Calculated properties

At the r²SCAN+rVV10 level, rhombohedral Ba2Ag3C8 [R-3m, rhombohedral] shows an E_form of -0.13 eV/atom. According to DFT-r2SCAN, the (21-31) surface of hexagonal zirconium monotelluride (ZrTe) [P-6m2, hexagonal] has a surface formation energy of 0.95 J/m^2. At the DFT-r2SCAN level, trigonal Ta2Ru4SnGe [P-3m1, trigonal] shows a theoretical density of 12.18 g/cc, an energy above the lowest-energy combination of other phases of 257 meV atom⁻¹, a cohesive energy of 6.17 eV/atom and a total density of states (TDOS) at EF of 0.77 per eV per atom. According to DFT-HSE06, orthorhombic ThB2O5 [Pmn21, orthorhombic] has a net spin moment of 0.00 μ_B/atom. At the DFT-HSE06 level, Sr2La2O5 [Cmce] shows an E_form of -3.10 eV/atom. At the DFT-r2SCAN level, a neutral N vacancy in Sr3B2N4 [Pm-3m] (N-rich) shows an energy of formation of 3.48 eV. According to derived from a search for surface states (r²SCAN), orthorhombic Be2TeSe [Pna21, orthorhombic] (remark: may differ on a face or cut of like energy) has a fraction of the bulk semilocal band gap retained at the surface of 92 %. According to DFT-r2SCAN, LiSr3PaN4 [Pnna] has a theoretical density of 5.45 g/cc, an energy above the lowest-energy combination of other phases of 215 meV atom⁻¹ and a cohesive energy of 4.58 eV/atom. According to r²SCAN+rVV10, tetragonal YSn2O3Cl [P4/nmm, tetragonal] has an atomic volume of 17.2 Å³/atom. According to DFT-r2SCAN, SiN [Pnnm] has a bulk modulus B of 169 GPa. At the DFT-PBEsol level, tetragonal Ti4N5 [I4/m, tetragonal] shows a modulus of elasticity in shear of 174 GPa and a modulus of elasticity of 423 GPa. According to DFT-r2SCAN, the (10-12) surface of Ba17HgSb6(BO3)6 [P31m] (remark: may be polar) has a surface formation energy of 0.67 J/m^2. According to DFT-HSE06, MgZn2As2 [P-3m1] has a calculated energy band gap of 0.70 eV. According to r²SCAN+U, at the ground state's structure, rhombohedral Y7H2O7F5 [R3, rhombohedral] has an estimated depth of the Ce³⁺ 5d level below the conduction band edge of 0.97 eV. According to r²SCAN+rVV10, monoclinic BaPd2Bi2 (0 1 3) [P21/m, monoclinic] has a work function Φ of 3.70 eV. At the r²SCANh level, tetragonal Ag2WSe4 [I-42m, tetragonal] shows a calculated energy band gap of 1.69 eV. According to DFT-r2SCAN, Zr4TaC5 [I4/m] has a net spin moment of 0.00 μ_B/atom. According to DFT-r2SCAN, tetragonal CaMg9Si10As20 [I-4, tetragonal] has a calculated energy band gap of 1.52 eV. At the DFT-r2SCAN level, trigonal PdPtAg [P-3m1, trigonal] shows an atomic volume of 15.7 Å³/atom. According to DFT-r2SCAN, trigonal ThAl4C4 [P-3m1, trigonal] has an E_form of -0.25 eV/atom. According to DFT-r2SCAN, cubic ZrNi4Ag [F-43m, cubic] has a theoretical density of 9.24 g/cc, an energy above the lowest-energy combination of other phases of -16 meV atom⁻¹, a cohesive energy of 4.85 eV/atom and a total density of states (TDOS) at EF of 0.61 per eV per atom. At the DFT-r2SCAN level, orthorhombic LuMn2SiN [Cmcm, orthorhombic] shows an E_form of -0.86 eV/atom. According to DFT-r2SCAN, LaMoN3 [Pna21] has a theoretical density of 7.01 g/cc, an energy above the lowest-energy combination of other phases of 8 meV atom⁻¹ and a cohesive energy of 5.88 eV/atom. At the DFT-r2SCAN level, tetragonal BaSr3Ga2Nb2O12 (1 0 1) [P42/mcm, tetragonal] shows a surface formation energy of 1.35 J/m^2.